{"formula": "amorphous-phase InGaZnO₄", "case": "In atom (bonded to 6 O; 3.99 Å from the defect) at an O vacancy holding two H (charge 0; as two H on metals; the missing O was bonded to 3 In and 1 Zn; nearest metals In at 1.8 Å, Zn at 2.0 Å, In at 2.2 Å, In at 2.6 Å and Ga at 3.5 Å)", "xc": "HSE06 on r2SCAN geometries", "remark": "such values missed their lab check, which had only other elements; a learned potential made the glass; includes a lasting rearrangement of the glass", "quadrupole coupling C_Q of ¹¹⁵In [MHz]": -305}
{"formula": "the gas-phase dissociation HfCl3(NHtBu) → HfCl3 + NHtBu", "xc": "ωB97M-V//ωB97X-D3(BJ)", "remark": "not checked against measurements", "bond dissociation energy at 0 K [eV]": 4.57}
{"formula": "amorphous SiO2 with 4.1 OH per nm²", "case": "etch step (*O)3SiF + H2O(g) → (*O)2SiF(OH) + *OH (H2O breaking the Si-O back bond), at a site where one Si atom starts bonded to F at 1.58, O at 1.60, O at 1.61, O at 1.64 Å, 1.45 nm² cell", "xc": "transition-state theory on HSE06-D3(BJ)//r2SCAN+rVV10", "remark": "r2SCAN+rVV10 missed its lab check on barriers; a higher saddle may lie on the way; one patch of a glass that a learned potential made; one site of one small amorphous model; the reference surface relaxed to a lower form; the surface is metastable, as it has a lower form", "log10 of the rate of crossing the barrier in s⁻¹ (from the gas at 1 Torr, per free site, 25 °C)": -9.8, "log10 of the rate of crossing the barrier in s⁻¹ (from the gas at 1 Torr, per free site, 250 °C)": -5.1, "log10 of the rate of crossing the barrier in s⁻¹ (from the gas at 1 Torr, per free site, 600 °C)": -2.4, "log10 of the rate constant of crossing the barrier in s⁻¹ (from the adsorbed state, 25 °C)": -8.8, "log10 of the rate constant of crossing the barrier in s⁻¹ (from the adsorbed state, 250 °C)": 0.1, "log10 of the rate constant of crossing the barrier in s⁻¹ (from the adsorbed state, 600 °C)": 4.7}
{"formula": "non-crystalline In–Ga–Zn oxide with [In]:[Ga]:[Zn] = 1:3:2", "case": "O atom (bonded to 1 In and 2 Zn; to 1 In and 3 Zn without the defect; 3.30 Å from the defect) at an O vacancy (charge +2; the missing O was bonded to 2 In and 1 Ga; nearest metals Ga at 2.0 Å, Ga at 2.4 Å, In at 2.4 Å, In at 3.0 Å and Ga at 3.0 Å)", "xc": "HSE06 on r2SCAN geometries", "remark": "such values missed their lab check; a learned potential made the glass; includes a lasting rearrangement of the glass", "quadrupole coupling C_Q of ¹⁷O [MHz]": 3.21}
{"formula": "monoclinic (P21/c) ZrO2 with Ca on 3.12% of the cation sites and compensating vacancies on 1.56% of the O sites", "case": "clamped to the polar phase's (111) plane at +2% biaxial strain, in its own lowest orientation, one quasi-random Zr31CaO63 cell", "xc": "r2SCAN+rVV10", "remark": "not checked against measurements", "shortest edge of the pseudocubic cell [Å]": 4.984, "middle edge of the pseudocubic cell [Å]": 5.143, "longest edge of the pseudocubic cell [Å]": 5.347}
{"formula": "Ti₃Ni₄", "sg": "No. 148", "case": "r2SCAN-relaxed structure", "xc": "PBEsol", "mean Fermi velocity [×10⁵ m/s]": 2.17}
{"formula": "In-substituted SiGe (F-43m, 0.926% In occupancy on the Si site, 2.2×10²⁰ cm⁻³)", "case": "ordered alloy phase, periodic dopants in the neutral charge state, undoped r2SCAN lattice vectors, spin-orbit effects omitted", "xc": "TASK on r2SCAN geometries", "remark": "not checked against measurements", "dopant scattering potential for holes (rms matrix element times cell volume, between states 0.38 Å⁻¹ apart and 0.14 eV from the band edge) [eV Å³]": 170}
{"formula": "CoSi2", "sg": "Fm-3m", "case": "fluorite-type structure, under a constant hydrostatic tension of 2 GPa, in tension along [111], other stresses relaxed, stress and strain counted from the hydrostatic state", "xc": "r²SCAN", "true tensile stress (at 1% tensile strain) [GPa]": 2.43, "true tensile stress (at 2.5% tensile strain) [GPa]": 5.78, "true tensile stress (at 5% tensile strain) [GPa]": 10.4, "true tensile stress (at 7.5% tensile strain) [GPa]": 12.6, "true tensile stress (at 8.8% tensile strain) [GPa]": 12.7}
{"formula": "MFM capacitor at V = 0 (film: Pca21 Hf₀.₅Zr₀.₅O₂ (001), both electrodes: Cu (110))", "case": "single-domain ordered-alloy film of 8 cation layers, abrupt interfaces, fcc-Cu coherently strained to the film, cubic fluorite as the polarization reference", "xc": "PBEsol on r2SCAN+rVV10 geometries", "remark": "the same calculation in HSE06 missed its lab check", "electron barrier (interface that the polarization points away from) [eV]": 1.68, "electron barrier (interface that the polarization points toward) [eV]": 1.78, "hole barrier (interface that the polarization points away from) [eV]": 2.35, "hole barrier (interface that the polarization points toward) [eV]": 2.26}
{"formula": "aqueous cleavage of the Si-O bond of Si(OH)-O at a bridgehead of the cage Si(OSiH2O)3SiH (a cluster model of SiO2) by water", "case": "pure water, 3 explicit water molecules added, via the associative pathway", "xc": "LC-ωPBE-D3(BJ)/SMD//B3LYP-D4", "remark": "this method missed its lab check", "Gibbs energy barrier at 25 °C (largest rise from the reactants or any minimum reached first) [kJ/mol]": 90.1, "log10 of the Eyring rate per bond in s⁻¹ (25 °C, in pure water)": -3.0}
{"formula": "gas-phase reaction W(NtBu)2(NMe2)2 + NH3 → W(NtBu)2(NH2)(NMe2) + HNMe2", "xc": "ωB97M-V//PBE0-D3(BJ)", "remark": "not checked against measurements; the barrier from the reactants' complex may be much higher", "activation enthalpy at 298 K (one step, from separated reactants) [kJ/mol]": 51.8, "Gibbs energy of activation at 298 K and 1 bar (one step, from separated reactants) [kJ/mol]": 102, "Gibbs energy of activation at 500 K and 1 bar (one step, from separated reactants) [kJ/mol]": 136, "Gibbs energy of activation at 700 K and 1 bar (one step, from separated reactants) [kJ/mol]": 169}
{"formula": "amorphous Si₃N₄, surface groups: 4.3 NH₂/nm² + 4.3 NH/nm²", "case": "HfI4 adsorbed on a full inhibitor layer of acetylacetone (enol) (bound by Hacac + NH2* → C5H7O2* + NH3; 3.4 per nm²), less one molecule per cell,, supercell area 1.16 nm², p_gas = 10 Pa", "xc": "transition-state theory on r2SCAN+rVV10", "remark": "not checked against measurements; one patch of a glass that a learned potential made; the slab has a lower form; with estimated vibrations", "log10 of the equilibrium fractional coverage by the intact molecule, ignoring reactions (250 °C)": 0.0}
{"formula": "Al₅W", "sg": "No. 182", "case": "V_Al defect, crystallographic position 2d, occupied by Al in the ideal crystal", "xc": "r2SCAN + defect scattering theory", "remark": "not checked against measurements; only the initial slope, as a whole at.% may add far less", "residual resistivity in the dilute limit (averaged over directions) [μΩ cm per at.%]": 16.7, "residual resistivity in the dilute limit (along a) [μΩ cm per at.%]": 15.5, "residual resistivity in the dilute limit (along c) [μΩ cm per at.%]": 19.2}
{"formula": "Pt on Nb(110) in pseudomorphic registry", "case": "film thickness of 2 monolayers", "xc": "r2SCAN+rVV10", "work function [eV]": 5.81, "shortest distance from the first layer to substrate Nb [Å]": 2.66, "Bader charge per atom of the first layer [e]": -0.47, "magnitude of the top layer's Hirshfeld spin moment per atom [μB]": 0.00, "top layer's d-band centre relative to the Fermi level [eV]": -1.86}
{"formula": "the gas-phase reaction MoCpEt(CO)3 + SiH4 → MoCpH(CO)3 + SiH3Et", "xc": "CCSD(T)//PBE0-D3(BJ)", "remark": "not checked against measurements", "reaction enthalpy at 298 K [kJ/mol]": -66.9}
{"formula": "non-crystalline In–Ga–Zn oxide with [In]:[Ga]:[Zn] = 4:2:3", "case": "Ga atom (bonded to 4 O; 2.30 Å from the defect) at an O vacancy (charge +2; the missing O was bonded to 1 In, 1 Ga and 1 Zn; nearest metals Zn at 2.2 Å, In at 2.2 Å, Ga at 2.3 Å, Zn at 3.3 Å and In at 3.4 Å)", "xc": "LAK on r2SCAN geometries", "remark": "such values missed their lab check; a learned potential made the glass", "quadrupole coupling C_Q of ⁷¹Ga [MHz]": 24.4}
{"formula": "isolated Cl⁰–Ba⁰ atom pair", "case": "lowest-lying state found, rV(r)/(Z_1Z_2) in atomic units", "xc": "scalar-relativistic r2SCAN", "remark": "not checked against measurements", "screening function (0.25 Å apart)": 0.178, "screening function (0.3 Å apart)": 0.140, "screening function (0.35 Å apart)": 0.110, "screening function (0.4 Å apart)": 0.0884, "screening function (0.45 Å apart)": 0.0724, "screening function (0.5 Å apart)": 0.0603}
{"formula": "rutile-phase TiO₂ with 6 substitutional Hf on the Ti sublattice per 8-formula-unit supercell", "case": "stress-free monoclinic Cm structure, one SQS configuration, indexed on the ideal rutile cell with a ≤ b", "xc": "LDA", "remark": "not checked against measurements; the cell is polar, so this may be a frozen ferroelectric's response; undoped rutile TiO2 comes out much too soft; includes local shifts around the defects", "ionic polarization from formal charges [μC/cm²]": 5.9}
{"formula": "perovskite CaTiO₃ with 1 Ca replaced by Mg in a supercell of 8 formula units", "case": "stress-free, space group Pm, pseudocubic axes a ≤ b ≤ c, single domain at 0 K and fixed strain", "xc": "PBEsol", "remark": "the same calculation in r2SCAN+rVV10 missed its lab check; the cell is polar, so this may be a frozen ferroelectric's response; r2SCAN+rVV10 overestimates undoped CaTiO3's permittivity", "mean static permittivity": 171, "static permittivity along a": 207, "static permittivity along b": 236, "static permittivity along c": 69.5}
{"formula": "gaseous CCl4", "xc": "PBE0-D3(BJ)", "C-Cl distance (centre to ligand) [Å]": 1.763, "intrinsic atomic orbital charge on the central C [e]": 0.01, "Bader charge on the central C [e]": 0.51}
{"formula": "MgRh₆P₄", "sg": "No. 187", "case": "r2SCAN-relaxed structure", "xc": "r²SCAN", "mean Fermi velocity [×10⁵ m/s]": 3.33}
{"formula": "hydroxylated monoclinic HfO₂(-111) surface (2.3 terminal OH/nm², 2.3 bridging OH/nm²)", "case": "surface O atom (bonded to H and 2 Hf, and to Si of the adsorbate; 0.2 Å below the adsorbate-free surface's top heavy atom) beside intact adsorbed trisilylamine, adsorbate coverage of 0.76 per nm²", "xc": "HSE06 ΔSCF on r2SCAN+rVV10 geometries", "remark": "its lab check passed, but had no case like this", "core-level O 1s binding energy (from the vacuum level of the adsorbate-free surface, calibrated to one measured line) [eV]": 537.31, "core-level O 1s binding-energy shift (relative to the substrate's own line) [eV]": 2.12}
{"formula": "amorphous In-Zn oxide (In:Zn = 1:3)", "case": "O atom (bonded to 4 Zn; 3.70 Å from the defect) at an O vacancy (charge +2; the missing O was bonded to 1 In and 3 Zn; nearest metals Zn at 1.7 Å, In at 2.0 Å, Zn at 2.6 Å, Zn at 3.1 Å and Zn at 3.2 Å)", "xc": "r²SCAN", "remark": "not checked against measurements; a learned potential made the glass; without the cell's charged background, about 0.2 eV higher per unit of positive charge; with the core hole its sign may differ", "initial-state O 1s binding-energy shift (relative to its element's mean in the defect-free film) [eV]": -0.46, "initial-state O 1s binding-energy shift (relative to the same atom without the defect) [eV]": -0.41}
{"formula": "adsorbed Ru(cyclo-CCHCHCHCHCH) on the (10-15) facet of ruthenium", "xc": "RPBE//rev-vdW-DF2", "remark": "the same calculation in rev-vdW-DF2 missed its lab check", "formation energy (against Ru(s), CH4(g) and H2(g)) [eV]": 6.90}
{"formula": "WHCl₅* → WCl₅* + H* on W(110)", "xc": "optB88-vdW//rev-vdW-DF2", "remark": "the same calculation in rev-vdW-DF2 missed its lab check; a pose with a barely broken bond is lower; the saddle is mainly another motion than the bond's breaking", "activation barrier from the adsorbed reactant [eV]": 0.01}
{"formula": "gaseous AlMe2(tBu)", "xc": "PBE0-D3(BJ)", "dipole moment [D]": 0.26, "HOMO energy [eV]": -6.57, "computed HOMO-LUMO gap [eV]": 6.04, "zero-point energy [kJ/mol]": 500.9, "standard entropy at 298 K [J/(mol K)]": 452, "harmonic wavenumber of the strongest infrared band [cm-1]": 2990}
{"formula": "gas-phase reaction SiMe3(NEt2) → SiMe3(NHEt) + C2H4", "xc": "CCSD(T)//PBE0-D3(BJ)", "remark": "not checked against measurements", "activation enthalpy at 298 K (one step) [kJ/mol]": 278.3}
{"formula": "amorphous In-Zn-O with In:Zn = 1:2", "case": "O atom (bonded to 2 In and 2 Zn; 3.34 Å from the defect) at an O vacancy (charge 0; the missing O was bonded to 2 In and 2 Zn; nearest metals In at 1.5 Å, Zn at 1.9 Å, In at 2.6 Å, Zn at 3.0 Å and Zn at 3.0 Å)", "xc": "r²SCAN", "remark": "not checked against measurements; a learned potential made the glass; with the core hole its sign may differ", "initial-state O 1s binding-energy shift (relative to its element's mean in the defect-free film) [eV]": 0.53, "initial-state O 1s binding-energy shift (relative to the same atom without the defect) [eV]": 0.10}
{"formula": "one Ta atom on free-standing monolayer GaSe with one Se vacancy in the upper face", "xc": "HSE06+rVV10 on r2SCAN+rVV10 geometries", "remark": "not checked against measurements; the atom pulls one of the sheet's from its place; a trap on the path costs more to leave; from below, a trap on the path costs more to leave; leaving the opening costs more", "barrier to pass through the sheet from where it lands (from above) [eV]": 0.63, "barrier to pass through the sheet from where it lands (from below) [eV]": 0.86}
{"formula": "H-Si(100) surface (2×1, 1 H on each dimer atom)", "case": "etch step (*Si)2(*SiH)SiH + HCl(g) → (*Si)(*SiH)SiHCl + *SiH (HCl breaking the Si-Si back bond; biaxially strained by +2%), 1.23 nm² slab model", "xc": "HSE06-D3(BJ)//r2SCAN+rVV10 with a CCSD(T) cluster correction", "remark": "not checked against measurements", "adsorption energy before reaction (negative if bound) [eV]": -0.19, "reaction energy (from the separated reactants to the product) [eV]": -0.27}
{"formula": "Zn/Si co-substituted wurtzite AlN with cation-site fractions of 8.33% Zn and 8.33% Si", "case": "zero stress, single Al₄₀Zn₄Si₄N₄₈ SQS, homogeneous polarization switching via the nonpolar h-BN-like phase", "xc": "PBEsol", "remark": "the same calculation in r2SCAN+rVV10 missed its lab check; real films switch at far lower fields", "intrinsic coercive field from the path's steepest slope (forward) [MV/cm]": 29.5, "intrinsic coercive field from the path's steepest slope (backward) [MV/cm]": 30.2}
{"formula": "a-Si:H (10% H, H₁₂Si₁₀₈ cell)", "case": "reaction Si-H + H2 → Si-H + H2 of one molecule with one Si-H bond, at one 1.5 Å bond picked for a low transition state, with the attacked Si bonded to 1 H and 3 Si, and the leaving H to 1 Si", "xc": "r2SCAN on r2SCAN+rVV10 geometries", "remark": "not checked against measurements; a learned potential made the glass; some cells of the glass have a lower form", "energy of the molecule beside the bond before it reacts (relative to the free gas and the empty glass) [eV]": 1.35}